- Cs<sub>5</sub>AuO<sub>2</sub>Se (P4/mmm): evGW0@r²SCAN calculated minimum direct energy gap 2.400 eV
- SrPb<sub>2</sub>Br<sub>6</sub> (R-3m): rev-vdW-DF2 calculated minimum direct energy gap 2.562 eV
- W<sub>3</sub>Se<sub>2</sub>Te<sub>4</sub> (P-6m2), +1% biaxial strain in the (0001) plane: rev-vdW-DF2 calculated minimum direct energy gap 0.395 eV
- C<sub>3</sub>H<sub>6</sub>N<sub>8</sub> (P-1), at 0.5 GPa: r²SCAN+D3(BJ) calculated minimum direct energy gap 4.323 eV
- Li<sub>4</sub>OBr<sub>2</sub> (I4/mmm): HSE06 calculated minimum direct energy gap 6.218 eV
- SrAg<sub>2</sub>S<sub>2</sub> (I4<sub>1</sub>/amd), +1.5% uniaxial strain along [100], other dimensions held: vdW-DF-cx calculated minimum direct energy gap 2.146 eV
- Sr<sub>4</sub>MgZnSb<sub>4</sub> (Cm), -1.5% biaxial strain in the (001) plane: evGW0@r²SCAN calculated minimum direct energy gap 1.548 eV
- Au<sub>2</sub>HgSiSeTe<sub>3</sub> (P1): HSE06 calculated minimum direct energy gap 0.675 eV